First-principles data

Crystal  Space group  System  Method  Remark  Result
1T-NbS2  P-3m1  Mg substituting for Nb, 25% Mg  rMGGAC  -  density of states within about 0.4 eV of the Fermi energy 0.286 states/eV per atom
Ir2La5Sb  Fmmm  point defect Pb_Sb, on 1 of 4 sublattice sites  rev-vdW-DF2  -  density of states within about 0.4 eV of the Fermi energy 0.883 states/eV per atom
Al2NiTi  P4/mmm  neutral point defect Ti_Ni, periodic cell with 32 atoms  HSE06  -  density of states within about 0.4 eV of the Fermi energy 0.400 states/eV per atom
SrNi12B6  R-3m  Au substituting for Ni (3-fold site), 4.17% Au  r2SCAN  -  density of states within about 0.4 eV of the Fermi energy 0.476 states/eV per atom
AlPd6Hf  P4/mmm  point defect Ni_Pd (next to 4 Hf and 8 Pd), on 1 of 24 sublattice sites  BEEF-vdW  -  density of states within about 0.4 eV of the Fermi energy 0.463 states/eV per atom
Zn7V  Fm-3m  point defect Cr_V, on 1 of 4 sublattice sites  HSE06  doubtful: the run may have ended in a false, metastable or unconverged electronic or spin state  density of states within about 0.4 eV of the Fermi energy 0.263 states/eV per atom; spin polarisation near the Fermi level -7.23 %; total magnetization of the cell 3.559 μ_B
CoIrFe4Si2  P-4m2  -  HSE06  -  density of states within about 0.4 eV of the Fermi energy 0.232 states/eV per atom; spin polarisation near the Fermi level 23.91 %; largest on-site spin moment 3.185 μ_B
RuLa3  Pnma  -  PBEsol  -  density of states within about 0.4 eV of the Fermi energy 1.138 states/eV per atom